DFT results

a free-standing (100) film of 7 cation layers cut from antipolar orthorhombic (Pbca) Hf0.5Zr0.5O2, indexed on a 10.0 × 5.2 × 5.1 Å cell, Hf and Zr in alternate planes, bare | one-shot HSE06 on r2SCAN+rVV10 orbitals and geometries (remark: not checked against measurements; the k-mesh can miss a band edge) | ionization potential (IP) at the face with the higher vacuum level 8.22 eV | depth of the valence band maximum below the lower of the two surface vacuum levels 8.08 eV | higher-vacuum-level-side electron affinity 3.03 eV | EA (lower-vacuum-level face) 2.90 eV | computed bandgap (counting any surface states) 5.18 eV
vacuum-separated ZrO₂ (112) slab containing 8 cation planes and constructed from the tetragonal structure (space group P42/nmc), orientation given for a 3.6 × 3.6 × 5.2 Å bulk cell, 1 × 2 nitrogen atoms replacing 1 × 3 oxygen atoms per 37 Å² cell on each face | one-shot HSE06 on r2SCAN+rVV10 orbitals and geometries (remark: this method missed its lab check; it may have no barrier to the lower form; only metastable; the k-mesh can miss a band edge) | bulk-based ionization potential (IP) of the surface with higher E_vac 6.85 eV | bulk-referenced ionization potential on the side with the lower vacuum level 6.67 eV
vacuum-separated HfO₂ (001) slab containing 6 cation planes and constructed from the tetragonal structure (space group P42/nmc), orientation referred to a 3.6 Å × 3.6 Å × 5.2 Å cell, in-plane strain ε_xx = ε_yy = -1.5%, uncovered faces | r2SCAN+rVV10 (remark: the same calculation in HSE06 missed its lab check; the k-mesh can miss a band edge) | ionization energy from the bulk VBM averaged over both surfaces 8.30 eV